Task: estimate the LAK on r2SCAN geometries result for a 3C-SiC crystal (F-43m) with 3.0×10²¹ antimony atoms per cubic centimeter incorporated on 6.25% of its carbon sites (neutral dopants arranged periodically, fixed undoped r2SCAN cell, without spin-orbit interaction) (remark: the same calculation in HSE06 missed its lab check).
Answer: theoretical energy gap change of the dopant-free host with an equal number of excess electrons in a homogeneous neutralizing background -0.103 eV, m*_e,opt of the undoped host at matched carrier density with jellium compensation 0.414 m_e and unscreened ħω_p (undoped host, same electron count, jellium background) 3.17 eV

Task: estimate the r²SCAN result for the four-layer hexagonal inclusion on (111) in gallium phosphide (F-43m, no. 216) (two interfaces together, periodic repeat of 50 Å) (remark: not checked against measurements).
Answer: theoretical narrowing of the energy gap E_g 0.053 eV, valence band maximum relative to that of the perfect crystal 0.047 eV and conduction-band-edge shift with respect to the defect-free crystal, ΔE_CBM -0.006 eV

Task: estimate the r2SCAN+rVV10 result for layered hexagonal phase of AlN with a scandium cation fraction of 33.3%, constrained to stay flat (no applied stress, one SQS realization with cell contents Al32Sc16N48).
Answer: ECN of Al 4.6, mean bond length of aluminum atoms 1.976 Å, ECN of Sc 4.9, mean bond length of scandium atoms 2.108 Å, ECN of N 4.6 and mean bond length of nitrogen atoms 2.013 Å

Q: What does optB88-vdW//r2SCAN+rVV10 give for the reaction MoO2Cl2 → MoO2Cl2* (between the inhibitors) at a full inhibitor layer of pyridine (bound by pyridine → C5H4N* + H*; 3.8 per nm²) on bare C54-TiSi2(001) (1.57 nm² cell) (remark: not checked against measurements; the slab has a lower form)?
A: The ΔE_r for forming the adsorbed products from the non-interacting reactants is -1.96 eV.

Task: estimate the CCSD(T)//ωB97X-D3(BJ) result for the gas-phase ion-pair formation e⁻ + CH2=NH → H2CN⁺ (rearranged) + H⁻ + e⁻ (parent molecule: methanimine) (remark: not checked against measurements).
Answer: minimum energy thermochemically required for the reaction at 0 K 10.36 eV

Q: What does HSE06 give for Ta3AlC2 MAX phase (remark: not checked against measurements; this method found a gap on its coarse mesh, which may be false)?
A: The areal ballistic conductance for transport normal to the (0001) plane is 0.0729 ×10¹⁵ S/m², the areal ballistic conductance for transport normal to the (10-10) plane is 0.0894 ×10¹⁵ S/m², the areal ballistic conductance for transport normal to the (11-20) plane is 0.0904 ×10¹⁵ S/m², the areal ballistic conductance for transport normal to the (10-11) plane is 0.0893 ×10¹⁵ S/m² and the average Sharvin conductance per unit area over all plane orientations is 0.0861 ×10¹⁵ S/m².

Q: What does LAK on r2SCAN geometries give for an O atom (bonded to 2 In and 1 Zn; 2.37 Å from the defect) at interstitial H (charge +1; as a hydroxyl; nearest metals Zn at 2.3 Å, Zn at 2.5 Å, In at 2.5 Å, In at 2.6 Å and In at 2.8 Å) in InGaZnO4 in the amorphous phase (remark: such values missed their lab check; a learned potential made the glass)?
A: The nuclear quadrupole coupling constant C_Q of ¹⁷O is 2.77 MHz.

Q: What does r2SCAN+rVV10 give for the 180° domain wall on (100) in polar orthorhombic (Pca21) HfO2 (with the tetragonal pattern reversed and the polar layers in register) (remark: not checked against measurements)?
A: The domain wall energy per unit area is 268.1 mJ/m², the collective domain-wall motion barrier (one step, O crossing the cation plane) is 30.5 mJ/m², the field that removes the barrier for the whole wall to move at 0 K (with oxygen crossing the cation plane) is 3.4 MV/cm, the polarisation change across the domain wall, with oxygen crossing the cation plane is 136.1 μC/cm² and the expansion perpendicular to the domain wall is -5 pm.

Q: What does PBEsol give for Mg+Zr co-substituted rocksalt GaN (cation-site fractions: 8.33% Mg, 8.33% Zr) (no applied stress, one SQS realization with cell contents Ga40Mg4Zr4N48) (remark: the same calculation in r2SCAN+rVV10 missed its lab check)?
A: The relative energy (wurtzite phase = 0) is 593.0 meV per formula unit.

Q: What does r²SCAN give for the complex formed by a vacant Si site and a substitutional F impurity at the O site in sinoite (disilicon dinitride oxide) (charge-state-specific ground-state geometry) (remark: not checked against measurements)?
A: The relaxation volume (charge state -1, electron reservoir at the VBM) is 4.3 Å^3 and the relaxation volume at charge -1, Fermi level at the bottom of the conduction band is -6.3 Å^3.

Q: What does LDA give for an antiparallel bilayer of SnSe2 midway between AbC AcB and AbC BaC stacking (at -2% biaxial strain, sites lettered from the bottom, anions in capitals) (remark: not checked against measurements)?
A: The total energy minus that of the AbC AcB-stacked structure is 26.00 meV per unit cell and the interlayer gap Δz between the interfacial atomic planes is 2.968 Å.

Q: What does DD-PBE0 on HSE06 geometries give for a vacant Si site in β-silicon nitride (P6_3/m, no. 176) (charge 0, spin 1, about Cs symmetry, nucleus: N with 3 Si at 1.73 to 1.74 Å, 2.73 Å from the atom with the most spin, mean of 2 alike)?
A: The isotropic part of the nitrogen-14 hyperfine tensor is 1.70 MHz, the axial part b of the ¹⁴N hyperfine interaction (A∥ = a_iso + 2b) is 1.06 MHz, the ¹⁴N quadrupole coupling constant e²qQ/h is -2.10 MHz and the atomic spin population (Voronoi partitioning) is 0.035 electrons.

Q: What does PBEsol on HSE06 geometries give for the model's 20 N atoms bonded to two Si and one H in the amorphous Si3N4 in a stack of Si3N4 on Si(111) (remark: atoms' shifts narrowly missed their lab check; one small model of the interface)?
A: The mean initial-state N 1s binding energy shift relative to the average in the amorphous Si3N4 interior is 0.04 eV, the minimum initial-state N 1s core-level shift relative to the mean line inside the amorphous Si3N4 is -0.42 eV and the upper end of the range of initial-state N 1s binding-energy shifts from the average line inside the a-Si3N4 is 0.47 eV.

Task: estimate the r2SCAN+rVV10 result for the Cu_6 cluster on α-cristobalite SiO2(101) with 4.9 Si-CH3 groups per nm² (unreacted adsorbed state) (remark: this method missed its lab check; a lower flat form between the capping groups may have been missed).
Answer: energy of the heaped or upright form less the flat-lying form -0.63 eV

Task: estimate the r2SCAN+rVV10//rev-vdW-DF2 result for dissociation of adsorbed AlH(CH3)Cl into Al(CH3)Cl* and H* on Al-terminated RuAl(100) (remark: the same calculation in rev-vdW-DF2 missed its lab check).
Answer: forward activation barrier from the adsorbed reactant 1.25 eV and E_a,app (from the gas-phase reactant) -1.24 eV

Q: What does rev-vdW-DF2 on r2SCAN+rVV10 geometries give for single Ti adatom on a defect-free, free-standing h-BN monolayer (remark: the same calculation in r2SCAN+rVV10 missed its lab check)?
A: The depth of the deepest binding site below the free-atom energy (positive if bound) is 0.91 eV and the relative energy of the permeation transition state (reference: isolated atom) is 3.38 eV.

Task: estimate the transition-state theory on r2SCAN+rVV10 result for a single Mo adatom at a close-packed step, with Sn in every second site of its edge, of Mo(110) (remark: this method missed its lab check on barriers; the adatom is metastable, as it's lower once it enters or rearranges the surface; the slab's magnetism may be an artefact; the added element's arrangement is assumed).
Answer: per-path rate constant for adatom hopping on the terrace at 25 °C 110 s⁻¹, per-path rate constant for adatom hopping on the terrace at 100 °C 12000 s⁻¹, per-path rate constant for adatom hopping on the terrace at 250 °C 2.8e+06 s⁻¹ and per-path rate constant for adatom hopping on the terrace at 400 °C 5.7e+07 s⁻¹

Q: What does r²SCAN give for an O atom (bonded to 1 In and 2 Ga; 3.60 Å from the defect) at an O vacancy (charge 0; the missing O was bonded to 1 Ga and 3 Zn; nearest metals Zn at 1.5 Å, Zn at 1.6 Å, Zn at 1.6 Å, Ga at 2.7 Å and In at 3.5 Å) in amorphous InGaZnO_x (In/Ga/Zn molar ratio 1/2/1) (remark: such values missed their lab check; a learned potential made the glass)?
A: The nuclear quadrupole coupling constant C_Q of ¹⁷O is 5.15 MHz and the EFG asymmetry parameter η is 0.48.

Task: estimate the transition-state theory on r2SCAN+rVV10 result for MoO2Cl2 adsorbed on a full inhibitor layer of (dimethylamino)trimethylsilane (bound by SiMe3(NMe2) → SiC4H12N* + CH3*; 0.9 per nm²) on clean amorphous Al2O3 (1.11 nm² supercell, gas pressure 10 Pa) (remark: not checked against measurements; one patch of a glass that a learned potential made; with estimated vibrations).
Answer: lg θ_eq for molecular adsorption at 400 °C, with no reactions considered -2.0

Task: estimate the r²SCAN result for B at the (10-11)[1-210] symmetric tilt grain boundary in hcp Ru (interstitial, 2.53 solute atoms per nm²).
Answer: nearest-neighbour B–Ru spacing (minimum) 2.00 Å, Bader-analysis charge state of the boron solute (negative = electrons gained) 0.03 e and segregation-induced normal expansion of the grain boundary, relative to the undecorated boundary 0.14 Å

Q: What does DLPNO-CCSD(T)/CBS//B3LYP-D4 plus ωB97M-V/SMD solvation give for the aqueous cleavage of the Si-Si bond of Si(SiH3)(OH)2-SiH3 (a cluster model of silicon) by water (3 further explicit waters, in pure water, direct path with no adduct) (remark: this method missed its lab check; the change with temperature is unreliable)?
A: The lg(k/s⁻¹) per bond from Eyring theory in pure H2O at 80 °C is -3.4 and the lg(k/s⁻¹) per bond from Eyring theory in pure H2O at 160 °C is -2.0.

Task: estimate the r²SCAN result for N on O's site in amorphous In-Ga-Zn oxide (In:Ga:Zn = 1:4:1) (at an O site originally bonded to Ga at 1.80 Å, Ga at 1.81 Å, Ga at 2.03 Å) (remark: a learned potential made the glass; not checked against measurements, and a related check on crystals missed; a single hole may be bound too weakly; one site in one model).
Answer: (0/−) acceptor level below the conduction band 0.28 eV and (0/−) acceptor level above the valence band 1.40 eV

Q: What does r2SCAN-D4//ωB97X-D3(BJ) give for the gas-phase oxidative addition CoCp(CO) + H2O → CoHCp(OH)(CO) (remark: the same calculation in ωB97M-V missed its lab check on transition metals' reaction enthalpies)?
A: The ΔH_rxn at 298 K is 6.0 kJ/mol.

Q: What does CCSD(T)//ωB97X-D3(BJ) give for the gas-phase ion-pair formation e⁻ + OEt → HCHO⁺ + CH3⁻ + e⁻ (parent molecule: ethoxyl radical) (remark: not checked against measurements; a structure keeps a stray imaginary mode)?
A: The minimum energy thermochemically required for the reaction at 0 K is 11.26 eV.